Computed values

crystal & system & functional & remark & result \\
\hline
N2O* → N2* + O* on Ru(0001) precovered with 9.8 O/nm² & periodic surface cell of 1.02 square nanometres & harmonic transition-state theory on rev-vdW-DF2 & this method missed its lab check on clean surfaces' barriers; the barrier may be too high, as the path starts above the reactants' lowest state & log10 of the forward rate constant in s⁻¹ at 200 °C 8.3; log10 of the forward rate constant in s⁻¹ at 300 °C 8.9; log10 of the forward rate constant in s⁻¹ at 400 °C 9.4; base-10 logarithm of the per-site reverse rate constant in s⁻¹ at 300 °C and unit coverages -10.5; log10 of the reactive sticking coefficient at 300 °C, neglecting site blocking by the layer -0.7 \\
Hf(CH2)(CH3)(ads) → Hf(CH3)(ads) + CH2(ads) on HfSi(210) (Si termination, cell axes b < c < a) & - & optB88-vdW//rev-vdW-DF2 & this method puts whole depositions too far uphill & reaction energy for separately adsorbed reactants and products 0.43 eV \\